First-principles data

crystal & space group & system & method & remark & result \\
\hline
SrZnC$_2$O$_6$ & No. 148 & - & r2SCAN+D3(BJ)-ATM & - & lowest Γ-point phonon frequency excluding acoustic modes (imaginary reported as negative) 75.33 1/cm; ε$_∞$ (isotropic average) 2.852; n$_{avg}$ (long-wavelength limit, mean over directions) 1.689; n$_e$ − n$_o$ -0.194 \\
TiIr$_2$ & No. 62 & - & PET-MAD-S 1.6 (machine-learned potential) & - & lowest Γ-point phonon frequency excluding acoustic modes (imaginary reported as negative) 62.05 1/cm \\
Zr2V3Cr & R-3m & - & PET-OMat-S (machine-learned potential) & - & lowest Γ-point phonon frequency excluding acoustic modes (imaginary reported as negative) 154.2 1/cm \\
CaCo$_2$Pb$_2$ & No. 139 & - & DFT (PBEsol) & - & lowest Γ-point phonon frequency excluding acoustic modes (imaginary reported as negative) 48.52 1/cm \\
AuGaSe$_2$ & No. 115 & - & DFT (PBEsol) & - & lowest Γ-point phonon frequency excluding acoustic modes (imaginary reported as negative) -28.41 1/cm \\
Ba$_2$BiSbO$_6$ & No. 12 & - & DFT (PBEsol) & - & lowest Γ-point phonon frequency excluding acoustic modes (imaginary reported as negative) 55.80 1/cm; ε$_∞$ (isotropic average) 5.473; n$_{avg}$ (long-wavelength limit, mean over directions) 2.340 \\
Sr$_3$NiBi$_2$O$_9$ & No. 164 & - & DFT (PBEsol) & - & lowest Γ-point phonon frequency excluding acoustic modes (imaginary reported as negative) -128.8 1/cm \\
Pt$_3$Mg & No. 139 & - & DFT (PBEsol) & - & lowest Γ-point phonon frequency excluding acoustic modes (imaginary reported as negative) 89.45 1/cm \\
SrCu$_2$SiS$_4$ & No. 121 & - & MACE-MPA-0 (machine-learned potential) & doubtful: it relaxed to a cell whose proportions differ from the given one's by over 8% & lowest Γ-point phonon frequency excluding acoustic modes (imaginary reported as negative) 54.60 1/cm \\
SrMgPd$_2$Cd & No. 119 & - & HSE06 hybrid DFT & - & lowest Γ-point phonon frequency excluding acoustic modes (imaginary reported as negative) 81.70 1/cm \\
C$_{22}$H$_{18}$O$_2$ & No. 2 & at 2 GPa & r2SCAN+D3(BJ) & - & lowest Γ-point phonon frequency excluding acoustic modes (imaginary reported as negative) 56.84 1/cm \\
MgMnRu4Ga2 & P4/mmm & - & PET-OMat-S (machine-learned potential) & - & lowest Γ-point phonon frequency excluding acoustic modes (imaginary reported as negative) 70.35 1/cm \\